Calculated properties

With r2SCAN, we obtain for the V_Cu⁰ defect (next to 4 Al, 3 Cu and 4 Ir) in trigonal Al₃Cu₃Ir₂ [P3m1, #156] (vs. pure elements, 32 atoms/cell) (remark: doubtful: a reported test of magnetic order or of stability may not show what is said of it) a defect formation enthalpy ΔH_f of 0.4 eV.

Calculations on the V_Ga⁰ defect in cubic Ga₂La₆NO [Fm-3m, #225] (vs. pure elements, 30 atoms/cell) with r2SCAN+D3(BJ)-ATM (remark: doubtful: it includes the strain energy of another functional's geometry) yield a defect formation enthalpy ΔH_f of 3.6 eV.

With PET-OMAD-S (machine-learned potential), we obtain for the V_S⁰ defect (site 5 of 7) in triclinic W₃TaS₇Te [P1, #1] (vs. pure elements, 24 atoms/cell) (remark: doubtful: it includes the strain energy of another functional's geometry) a defect formation enthalpy ΔH_f of 3.5 eV.

Calculations on a neutral Se-on-Sc antisite (site 2 of 3) in Sc5AsSe4 [Immm] (30-atom cell, from the pure elements) with r2SCAN yield a defect formation enthalpy ΔH_f of 2.0 eV.

With PBEsol, we obtain for a neutral Pd vacancy (site 1 of 3) in Fe2Pd5Au [Pbam] (32-atom cell, from the pure elements) a defect formation enthalpy ΔH_f of 1.7 eV.

With PBEsol, we obtain for a neutral Mo vacancy in MoPd4 [I4/m] (30-atom cell, Mo-rich) a defect formation enthalpy ΔH_f of 2.4 eV.

With r2SCAN, we obtain for a neutral N vacancy (site 2 of 6) in In2AlN3 [P3m1] (36-atom cell, from the pure elements) a defect formation enthalpy ΔH_f of 1.7 eV.

Calculations on a neutral In-on-La antisite in La6In2C [Fm-3m] (36-atom cell, from the pure elements) with HSE06 (remark: doubtful: it includes the strain energy of another functional's geometry) yield a defect formation enthalpy ΔH_f of 0.1 eV.

Calculations on the V_N⁰ defect (site 5 of 5) in rhombohedral Al₃B₂N₅ [R3m, #160] (vs. pure elements, 40 atoms/cell) with r2SCAN yield a defect formation enthalpy ΔH_f of 5.7 eV.

With PBEsol, we obtain for a neutral Li interstitial in LiSrZnF6 [P312] (27-atom cell, from the pure elements) a defect formation enthalpy ΔH_f of -5.7 eV.

Calculations on the P_N⁰ defect (site 5 of 5) in monoclinic AlGa₅N₅P [Cm, #8] (vs. pure elements, 36 atoms/cell) with TM (remark: doubtful: it includes the strain energy of another functional's geometry) yield a defect formation enthalpy ΔH_f of 2.2 eV.

With PBEsol, we obtain for the V_Ge⁰ defect (site 1 of 7) in monoclinic Sn₃Si₅CGe₇ [Cm, #8] (vs. pure elements, 48 atoms/cell) a defect formation enthalpy ΔH_f of 0.8 eV.

Calculations on a neutral Ti vacancy (6-fold site) in Ti10PdSb5 [C2] (32-atom cell, from the pure elements) with HSE06 (remark: doubtful: it includes the strain energy of another functional's geometry) yield a defect formation enthalpy ΔH_f of 2.0 eV.

With rev-vdW-DF2, we obtain for a neutral Bi interstitial in Pd6AgBi [P4/mmm] (32-atom cell, from the pure elements) (remark: doubtful: it includes the strain energy of another functional's geometry) a defect formation enthalpy ΔH_f of 4.7 eV.

With PBEsol, we obtain for the Zn_Te⁰ defect (next to 3 Cd and 1 Zn) in trigonal Zn₄Cd₄S₅Te₃ [P3m1, #156] (vs. pure elements, 48 atoms/cell) a defect formation enthalpy ΔH_f of 1.8 eV.

Calculations on the Se_Zn⁰ defect (site 1 of 5) in rhombohedral Zn₅Cd₂S₆Se [R3m, #160] (vs. pure elements, 42 atoms/cell) with LDA (remark: doubtful: it includes the strain energy of another functional's geometry) yield a defect formation enthalpy ΔH_f of 3.1 eV.